A free-standing (111) slab, 1.82 nm thick, of Mo (molybdenum) in No. 229 (20 atomic layers thick, [10-1] transport direction, T = 300 K) was studied in RPBE on rescaled r²SCAN geometries (remark: not checked against measurements), where its G_ball/W equals 9.51 G₀/nm, its G_ballistic/A equals 0.402 ×10¹⁵ S/m², its ballistic conductance per area normalized to the bulk value equals 0.344 and its CRTA conductivity divided by the bulk value at identical τ equals 0.142.

the gas-phase ligand exchange Si(CH3)3(N(CH3)2) + Zn(C2H5)2 → Si(CH2CH3)(CH3)3 + Zn(N(CH3)2)(C2H5) was studied in CCSD(T)//ωB97X-D3(BJ) (remark: not checked against measurements), where its enthalpy of reaction at 298 K equals 17.4 kJ mol⁻¹.

Within HSE06 on r²SCAN+rVV10 geometries, a 3-layer stack of BN in Ab Bc Ab stacking (site order bottom to top, uppercase = anion, E_ext = D/ε0 along +z (up), fixed ions, ΔV = V_vac(top) − V_vac(bottom), bare E_ext drop excluded) (remark: not checked against measurements) is found to have a potential step under an external out-of-plane electric field of -2 V/nm of -1210.4 mV, a potential step under an external out-of-plane electric field of 0 V/nm of 0.0 mV and a potential step under an external out-of-plane electric field of 2 V/nm of 1210.4 mV.

An O atom (bonded to 2 In, 1 Ga and 1 Zn; to 1 In, 1 Ga and 1 Zn without the defect; 4.00 Å from the defect) at interstitial H (charge -1; as a hydroxyl; nearest metals In at 2.6 Å, In at 2.7 Å, Zn at 2.8 Å, Ga at 2.8 Å and Zn at 3.2 Å) in amorphous 2:1:1 indium-gallium-zinc oxide was studied in DFT-r2SCAN (remark: not checked against measurements; a learned potential made the glass; it may ionize in a larger cell; metals trap two of the electrons, and in HSE06 such forms are almost never as stable as charge +1; without the cell's charged background, about 0.2 eV higher per unit of positive charge; with the core hole its sign may differ), where its O 1s binding energy shift in the initial-state approximation, relative to the O mean in the pristine film equals 0.77 eV and its ΔEB(O 1s, initial state) with respect to the same site in the defect-free cell equals 0.41 eV.

Within harmonic transition-state theory on RPBE//rev-vdW-DF2, the reaction CH2CH* → CH2C* + H* on Ir(111) is found to have a lg(k_fwd/s⁻¹) at 200 °C of 11.9, a lg(k_fwd/s⁻¹) at 300 °C of 12.1, a lg(k_fwd/s⁻¹) at 400 °C of 12.3 and a common logarithm of the rate constant of the back reaction in s⁻¹ per site, at 300 °C and unit coverages of 7.4.

Within r²SCAN+rVV10, lutetium-doped zinc blende Al0.67Sc0.33N, 4.17 at.% on the cation sublattice (fully relaxed, single Al30Sc16Lu2N48 SQS) is found to have a volume per cation of 23.72 Å3.

The mean line of the regular Si atoms inside the 4H-SiC in a stack of SiO2 on the polar faces of 4H-SiC (model 4) was studied in r²SCAN ΔSCF on HSE06 geometries (remark: one small model of the interface), where its Si 2p core-electron binding energy (CEBE) from the 4H-SiC VBM, with one-line calibration to experiment equals 99.58 eV.

A Zn atom (bonded to 4 O at 1.94 to 2.07 Å) in amorphous InGaZnO4 (defect-free, quenched sample 6) was studied in HSE06 on r²SCAN geometries (remark: such values missed their lab check; a learned potential made the glass), where its ⁶⁷Zn quadrupolar coupling constant C_Q equals 39.9 MHz.